Computed values

## CaIrGaSn [Cmc21]
rev-vdW-DF2 results
N(E) within ~0.2 eV of EF: 0.474 states/eV per atom

## CoPdO2 delafossite, +2% uniaxial strain along [0001]
r²SCAN results
average Poisson strain: -0.538 %

## trigonal Al6Se5S [P3m1, trigonal], -1.5% biaxial strain in the (0001) plane
HSE06+D3 results
lattice strain perpendicular to the (0001) planes: 0.753 %

## cubic WZnPb2O6 [Fm-3m, cubic], on the lattice of Ba2ZnWO6
GGA-PBEsol results
average nearest-neighbor distance: 2.138 Å
average Pb-site bond length (12 nearest neighbors): 2.861 Å

## orthorhombic Ni4Y3Si4 [Immm, orthorhombic]
GGA-PBEsol results
remark: without LO-TO splitting
highest Γ-point phonon frequency: 372 cm-1

## orthorhombic Ca4N2Se [Cmcm, orthorhombic], at 5 GPa
HSE06 results
calculated min. direct gap: 2.034 eV

## monoclinic C4H12Cl2PtS2 [P21/c, monoclinic], at 1.5 GPa
SCAN results
remark: doubtful
orientationally averaged effective hole mass (harmonic average): 6.825 m_0

## monoclinic Ni3CoCa2 [C2/m, monoclinic], +2.4% uniaxial strain along [010]
HSE12 results
calculated band gap: 0.0 eV

## orthorhombic In4Cu4Se7S [Imm2, orthorhombic], -1.2% uniaxial strain along [010]
PET-OMAD-S (machine-learned potential) results
strain energy: 0.687 meV atom⁻¹
axial stress under uniaxial loading (tensile positive): -0.763 GPa

## monoclinic Ge2Sn7C3 [Cm, monoclinic]
PET-MAD-S 1.6 (machine-learned potential) results
lowest ω_opt(Γ) (< 0 if imaginary): 43.64 cm-1

## cubic Kr [Fm-3m, cubic]
rVV10 results
cell volume per atom: 42 A^3/atom

## orthorhombic Al2MgSe4 [Ama2, orthorhombic]
MACE-MPA-0 (machine-learned potential) results
ΔEf: -1.0 eV atom⁻¹

## orthorhombic Pb4SSeTe2 [Imma, orthorhombic], Imma order with 62% unlike pairs
PET-OMat-S (machine-learned potential) results
ΔEf: -0.4 eV atom⁻¹

## fcc Ar [Fm-3m, cubic], +1.6% biaxial strain in the (111) plane, other dimensions held
DSH results
remark: doubtful: the differences between the cells may be largely numerical noise or rounding
calculated band gap: 14.8 eV
experiment: unstrained Ar (solid, Fm-3m): band gap 14.16 eV

## tetragonal RhSmP [I41md, tetragonal]
GGA-PBEsol results
total magnetic moment per atom: 1.8 μB per atom

## monoclinic Ti3B2O [C2/c, monoclinic]
r²SCAN results
ΔEf: -1.4 eV atom⁻¹